DFT results

Ag substituting for Si in Cr3Si in Pm-3n (1 in 8) was studied in PBEsol, where its density of states within about 0.4 eV of the Fermi energy equals 0.685 states/eV per atom. Within SevenNet-0+D3(BJ) (machine-learned potential), the point defect Te_Br in monoclinic H6AlO4Br in No. 15 (substituted fraction x = 1/4) is found to have a substitution energy E_sub of 2.71 eV. Within HSEsol, PtNi8 in I4/mmm is found to have a calculated band gap of 0.00 eV. Within PBEsol, a (1 0 0)-oriented surface of tetragonal NiIn3 in No. 136 (film 16.9 angstroms in thickness) is found to have a specific surface energy of 0.82 J/m². The point defect Zr_Sr in tetragonal SrPdSn3 in No. 107 (substituted fraction x = 1/5) was studied in PBEsol, where its density of states within about 0.4 eV of the Fermi energy equals 0.394 states/eV per atom. Pb2TeSe in Pmmm was studied in r2SCAN, where its volume equals 32.2 Å³ per atom. Within PET-OMat-S (machine-learned potential), orthorhombic PdPtNi6B4 in No. 38 is found to have a maximum phonon frequency at Γ (simulation cell) of 572.9 cm⁻¹ and a ΔE_mix vs. Fmm2 PdNi3B2 and Fmm2 PtNi3B2 of -0.366 meV/atom. Within PBEsol, a (1 1 0)-oriented surface of tetragonal Ti5Mn4Co in No. 123 (film 8.3 angstroms in thickness) is found to have a magnetic moment per atom of 0.38 μB/atom. Within HSE06, the point defect Al_i[0] in tetragonal Ca2Zn4AlGe3 in No. 115 (40 atoms per supercell) is found to have a density of states within about 0.4 eV of the Fermi energy of 0.169 states/eV per atom. trigonal KCdSbCl6 in No. 149 was studied in HSE06, where its unit-cell parameter a equals 6.915 angstrom and its unit-cell edge length c equals 6.919 angstrom. Ga substituting for Zn (9-fold site) in Y2PtZn5 in P21/m (1 in 20) was studied in r2SCAN, where its substitution energy E_sub equals -0.45 eV. Within TM, the point defect Cd_Hf in rocksalt hafnium carbide in No. 225 (substituted fraction x = 1/16) is found to have a density of states within about 0.4 eV of the Fermi energy of 0.221 states/eV per atom. Within PBEsol, rhombohedral ordered K0.5Na0.5SrBr3 in No. 146 is found to have a unit-cell parameter a of 7.761 angstrom, a unit-cell edge length c of 20.42 angstrom, a crystal density of 3.351 g/cm^3, an average distance from each atom to its closest neighbor of 3.014 angstrom and an average distance from Sr to its 6 nearest neighbors of 3.028 angstrom. Within PET-OMat-S (machine-learned potential), a neutral N interstitial in CrNi14Cu in P4/mmm (32-atom cell, from the pure elements) is found to have an E_f of 0.37 eV. Within LDA, monoclinic AgBS2 in No. 4 (remark: without LO-TO splitting) is found to have a top zone-centre optical mode of 897 cm⁻¹. Within PBEsol, Bi substituting for Hg (site 3 of 3) in Hg5Se3Te2 in Cm (1 in 15) is found to have a calculated energy gap between occupied and unoccupied states of 0.000 eV. Within MGGAC, monoclinic Ti10ZnSb5 in No. 5 (remark: doubtful: the average over energy may be far from the value at the Fermi level itself, and can even change the other way) is found to have a density of states within about 0.4 eV of the Fermi energy of 0.820 states/eV per atom. orthorhombic TiCoGe in No. 62 was studied in r2SCAN, where its density of states within about 0.4 eV of the Fermi energy equals 0.704 states/eV per atom. Within PBEsol, a (1 1 0)-oriented surface of cubic YScPt2 in No. 225 (film 9.5 angstroms in thickness) is found to have a calculated band gap of 0.00 eV. Within TPSSh, the point defect v_Li[0] in tetragonal Li2HgBr4 in No. 111 (28 atoms per supercell) is found to have a calculated largest spacing between adjacent energy levels near the Fermi level of 2.632 eV, a calculated energy gap between occupied and unoccupied states of 0.000 eV, a net magnetic moment of the simulation cell (spin only) of 1 μB and a maximum spin magnetic moment on a single atom of 0.142 μB. Within PBEsol, tetragonal Fr4OCl2 in No. 139 is found to have a calculated energy gap between occupied and unoccupied states of 0.177 eV. Within PET-OMat-S (machine-learned potential), the point defect Pb_Hg in cinnabar-type mercury selenide (substituted fraction x = 1/12) (remark: doubtful: it includes the strain energy of another functional's geometry) is found to have a substitution energy E_sub of -0.35 eV. Within optB88-vdW, tetragonal Sc2TiNbGe2 in No. 115 is found to have a density of states within about 0.4 eV of the Fermi energy of 0.772 states/eV per atom. Within rMS-RPBEl, the (010) surface of Ti3VO8 in Immm (9.7 Å film) is found to have a magnetic moment per atom of 0.08 μB/atom. Within HISS, the point defect Sb_Te in orthorhombic Sc2Se2Te in No. 71 (substituted fraction x = 1/9) is found to have a calculated largest spacing between adjacent energy levels near the Fermi level of 1.099 eV, a calculated energy gap between occupied and unoccupied states of 1.099 eV, a net magnetic moment of the simulation cell (spin only) of 1 μB and a maximum spin magnetic moment on a single atom of 0.462 μB. The point defect W_Nb in tetragonal Nb2Ni9Cu in No. 123 (substituted fraction x = 1/8) was studied in mBEEF (remark: doubtful: it includes the strain energy of another functional's geometry), where its substitution energy E_sub equals 0.93 eV. Within rMGGAC, a (0 0 1)-oriented surface of tetragonal VSn in No. 139 (film 7.4 angstroms in thickness) (remark: doubtful) is found to have a density of states within about 0.2 eV of the Fermi energy of 0.863 states/eV per atom. Within PBEsol, Co2CuPtNi3 in P-1 is found to have a magnetic moment per atom of 0.79 μB/atom. The point defect v_O[0] in uraninite (uranium dioxide) (24 atoms per supercell) was studied in SCAN+rVV10, where its net magnetic moment of the simulation cell (spin only) equals 16 μB and its maximum spin magnetic moment on a single atom equals 2.119 μB. Within PBEsol, a (1 1 1)-oriented surface of cubic Rh3Sn in No. 221 (film 9.0 angstroms in thickness) is found to have an E_vac − E_F of 4.78 eV. Within r2SCAN, the point defect Ti_Bi[0] in tetragonal TiPd6Bi in No. 123 (32 atoms per supercell) is found to have an average outward displacement of the defect's nearest neighbors of -0.102 angstrom and a maximum displacement of a host atom from its unrelaxed position of 0.142 angstrom. P substituting for S (site 2 of 2) in ZrPt2S2Te4 in P3m1 (1 in 8) was studied in r2SCAN+rVV10, where its unit-cell parameter a equals 3.850 angstrom, its unit-cell edge length c equals 16.93 angstrom, its average distance from the impurity site to the 3 nearest atoms equals 2.467 angstrom and its ΔV_atom/V_atom equals -0.641 %.